Simulation summary

Ba₅B₃O₉Br (C222₁, orthorhombic) by DFT-r2SCAN => single-crystal elastic constant C44 21.2 GPa, single-crystal elastic constant C55 18.4 GPa, single-crystal elastic constant C66 17.6 GPa
Ba2RhPtGa (P4/nmm) by DFT-r2SCAN => interband contribution to ε_2 at 3 eV 8.7, interband contribution to ε_2 at 5 eV 4.6
ScO (Pmmn, orthorhombic) by DFT-r2SCAN => single-crystal elastic constant C44 77.5 GPa, single-crystal elastic constant C55 53.1 GPa, single-crystal elastic constant C66 39.5 GPa
Nd₂PrRb₃Te₆ (C2/m, monoclinic) by DFT-HSE06 (remark: 4f levels left out) => computed band gap 1.91 eV